{"compound": "superlattice of alternating (001) layers of anatase TiO2 and GeO2", "system": "cation planes per layer: 2 and 1 alternating, stress: 0, space group: C2/c, axes: ideal anatase cell, a ≤ b", "method": "PBEsol on r2SCAN+rVV10 geometries", "remark": "not checked against measurements", "mean Born effective charge of Ti along a [e]": 6.20, "mean Born effective charge of Ti along b [e]": 6.20, "mean Born effective charge of Ti along c [e]": 5.17, "mean Born effective charge of Ge along a [e]": 4.22, "mean Born effective charge of Ge along b [e]": 4.22, "mean Born effective charge of Ge along c [e]": 4.61}
{"compound": "TiO2:In,Ta (rutile, 1 In_Ti + 1 Ta_Ti in 16 f.u.)", "system": "lowest-energy arrangement identified, zero stress, space group Cm (No. 8), axes of the ideal rutile cell with a ≤ b", "method": "PBEsol on r2SCAN+rVV10 geometries", "remark": "not checked against measurements; the rutile cell can't hold a distortion that may lower it", "mean Born effective charge of Ti along a [e]": 6.12, "mean Born effective charge of Ti along b [e]": 6.12, "mean Born effective charge of Ti along c [e]": 7.46, "mean Born effective charge of In along a [e]": 3.91, "mean Born effective charge of In along b [e]": 3.91, "mean Born effective charge of In along c [e]": 4.04}
{"compound": "anatase cell of 16 TiO2 units with neodymium replacing 1 of the titanium atoms and 1 H in the interstices", "system": "most favorable arrangement found, cell and ions relaxed, space group Pm, axes referred to ideal anatase, a ≤ b", "method": "PBEsol on r2SCAN+rVV10 geometries", "remark": "not checked against measurements", "mean Born effective charge of Ti along a [e]": 6.29, "mean Born effective charge of Ti along b [e]": 6.20, "mean Born effective charge of Ti along c [e]": 5.46, "mean Born effective charge of Nd along a [e]": 4.46, "mean Born effective charge of Nd along b [e]": 4.07, "mean Born effective charge of Nd along c [e]": 4.41}
{"compound": "anatase TiO2 supercell of 16 formula units with 1 Er substituting for Ti and 1 F for O", "system": "most favorable arrangement found, cell and ions relaxed, space group Pm, axes referred to ideal anatase, a ≤ b", "method": "PBEsol on r2SCAN+rVV10 geometries", "remark": "not checked against measurements", "mean Born effective charge of Ti along a [e]": 6.30, "mean Born effective charge of Ti along b [e]": 6.43, "mean Born effective charge of Ti along c [e]": 5.60, "mean Born effective charge of Er along a [e]": 3.72, "mean Born effective charge of Er along b [e]": 4.53, "mean Born effective charge of Er along c [e]": 4.20}